Simulation summary

PdNiCo2N (space group P4/mmm); r²SCAN; worst-axis ρ_0λ 16.8 ×10⁻¹⁶ Ω m²; current spin polarisation P 9 %